DFT results

Ti<sub>2</sub>PbBaO<sub>6</sub> (space group No. 38), neutral Pb-on-Ti antisite (PbTi), 30-atom cell by ωB97X => computed largest eigenvalue gap in the neighborhood of the Fermi level 8.221 eV, computed occupied-unoccupied gap 8.221 eV
GaIr<sub>2</sub>YSi (space group No. 129) by DFT-PBEsol => E<sub>form</sub> -0.96 eV per atom